DFT results

- low-density a-InGaZnO₄ (ρ = 4.75 g/cm³), O atom (bonded to 2 In and 1 Ga; 3.97 Å from the defect) at interstitial H (charge -1; as a hydroxyl; nearest metals Zn at 2.4 Å, In at 2.7 Å, Ga at 3.0 Å, Zn at 3.4 Å and Zn at 4.0 Å): r²SCAN (remark: not checked against measurements; a learned potential made the glass; metals trap two of the electrons, and in HSE06 such forms are almost never as stable as charge +1; includes a lasting rearrangement of the glass; without the cell's charged background, about 0.2 eV higher per unit of positive charge; with the core hole its sign may differ) O 1s BE shift (initial state only) vs. mean O BE of the defect-free film -0.15 eV, initial-state ΔBE(O 1s) vs. the same atom without the defect -0.17 eV